Simulation summary

We ran HSE06 on trigonal In<sub>3</sub>Pt<sub>2</sub> [P-3m1] and found that its electronic DOS in a window of about ±0.4 eV centered on the Fermi energy is 0.202 states/eV per atom.

We ran HSEsol on tetragonal Cu<sub>6</sub>LaSi<sub>2</sub> [P4/mmm] and found that its electronic DOS in a window of about ±0.4 eV centered on the Fermi energy is 0.305 states/eV per atom.

We ran SOGGA on tetragonal Ir<sub>6</sub>VSc [P4/mmm] and found that its electronic DOS in a window of about ±0.4 eV centered on the Fermi energy is 0.753 states/eV per atom and its ΔE<sub>mix</sub> vs. Pm-3m VIr<sub>3</sub> and Pm-3m ScIr<sub>3</sub> is -19.47 meV/atom.

When a neutral Ni vacancy (site 2 of 2) in MgNi2AsO6 [R3] (40-atom cell) is calculated with r²SCAN, the electronic DOS in a window of about ±0.4 eV centered on the Fermi energy is 0.092 states/eV per atom, the spin polarization around the Fermi energy is 99.10 %, the total magnetization of the cell is 8 μ_B and the maximum local spin moment is 1.552 μ_B.

We ran r2SCAN+SOC on neutral V<sub>Te</sub> (site 2 of 2) in triclinic Sc<sub>6</sub>Si<sub>2</sub>Te<sub>3</sub>Se [P-1] (36-site supercell) and found that its electronic DOS in a window of about ±0.4 eV centered on the Fermi energy is 0.429 states/eV per atom.

When In2BiSe [Fddd] is calculated with HISS, the electronic DOS in a window of about ±0.4 eV centered on the Fermi energy is 0.252 states/eV per atom.

We ran HSE06 on neutral V<sub>Ti</sub> in trigonal WTiP<sub>2</sub> [P-3m1] (36-site supercell) and found that its electronic DOS in a window of about ±0.4 eV centered on the Fermi energy is 0.349 states/eV per atom.

When Ru<sub>Fe</sub> (next to 4 Fe and 8 Pd) in monoclinic NiPd<sub>4</sub>Fe<sub>3</sub> [C2/m] (substitution level 1/12) is calculated with PBEsol, the electronic DOS in a window of about ±0.4 eV centered on the Fermi energy is 0.925 states/eV per atom, the spin polarization around the Fermi energy is -45.77 %, the total magnetization of the cell is 42.16 μ_B and the maximum local spin moment is 3.203 μ_B.

We ran HSEsol on neutral Ti<sub>i</sub> in monoclinic Al<sub>7</sub>Ti [C2/m] (32-site supercell) and found that its electronic DOS in a window of about ±0.4 eV centered on the Fermi energy is 0.374 states/eV per atom.

We ran HSE06 on orthorhombic AlPtCa [Pbcm] and found that its electronic DOS in a window of about ±0.4 eV centered on the Fermi energy is 0.376 states/eV per atom.

When tetragonal Zn<sub>4</sub>PdPt<sub>2</sub> [I4/mmm] is calculated with OFR2, the electronic DOS in a window of about ±0.4 eV centered on the Fermi energy is 0.287 states/eV per atom.

When Sn substituting for V in CV2 [P-3m1] (5.56% Sn) is calculated with PBEsol (remark: doubtful: the average over energy may be far from the value at the Fermi level itself, and can even change the other way), the electronic DOS in a window of about ±0.4 eV centered on the Fermi energy is 0.592 states/eV per atom.

We ran r²SCAN on rhombohedral AlCuRu<sub>4</sub>Mo<sub>2</sub> [R-3m] and found that its electronic DOS in a window of about ±0.4 eV centered on the Fermi energy is 0.357 states/eV per atom.

When triclinic Pt<sub>10</sub>SeS<sub>7</sub> [P1] is calculated with HSE06, the electronic DOS in a window of about ±0.4 eV centered on the Fermi energy is 0.233 states/eV per atom.

We ran BLYP on a vanadium-for-Nb substitution (next to 2 Mo, 4 Nb and 8 Ti) in monoclinic Mo<sub>2</sub>Nb<sub>5</sub>Ti<sub>5</sub> [C2/m] (6.67% V doping) and found that its electronic DOS in a window of about ±0.4 eV centered on the Fermi energy is 1.463 states/eV per atom.

We ran BEEF-vdW on tetragonal AuPd<sub>2</sub> [I4/mmm] and found that its electronic DOS in a window of about ±0.4 eV centered on the Fermi energy is 1.242 states/eV per atom.

We ran LDA on Ta2MoCN2 [Pm] and found that its electronic DOS in a window of about ±0.4 eV centered on the Fermi energy is 0.208 states/eV per atom.

We ran r²SCAN on Zr substituting for Sc in YScCu2Ga2 [P-3m1] (1 in 6) and found that its electronic DOS in a window of about ±0.4 eV centered on the Fermi energy is 0.488 states/eV per atom.

When Sc<sub>Hf</sub> in cubic InCuNiHf [F-43m] (substitution level 1/8) is calculated with BLYP (remark: doubtful: the average over energy may be far from the value at the Fermi level itself, and can even change the other way), the electronic DOS in a window of about ±0.4 eV centered on the Fermi energy is 0.476 states/eV per atom.

We ran HSE06 on neutral Al<sub>Co</sub> in tetragonal Al<sub>8</sub>Co<sub>4</sub>Sc [I4/mmm] (26-site supercell) and found that its electronic DOS in a window of about ±0.4 eV centered on the Fermi energy is 0.313 states/eV per atom.

We ran BEEF-vdW on Li<sub>W</sub> in orthorhombic tungsten diphosphide (WP<sub>2</sub>) [Cmc2<sub>1</sub>] (25% Li doping) and found that its electronic DOS in a window of about ±0.4 eV centered on the Fermi energy is 0.262 states/eV per atom.

When trigonal Zr<sub>3</sub>HfC<sub>2</sub>S<sub>2</sub> [P3m1] is calculated with PBEsol, the electronic DOS in a window of about ±0.4 eV centered on the Fermi energy is 0.217 states/eV per atom.

We ran optB88-vdW on a neutral Hf-on-Pt antisite in HfSnPt2Se8 [C2/m] (24-atom cell) and found that its electronic DOS in a window of about ±0.4 eV centered on the Fermi energy is 0.255 states/eV per atom.

When Sn<sub>Si</sub> in hexagonal AuSrSi [P-6m2] (substitution level 1/8) is calculated with HSE12s, the electronic DOS in a window of about ±0.4 eV centered on the Fermi energy is 0.459 states/eV per atom.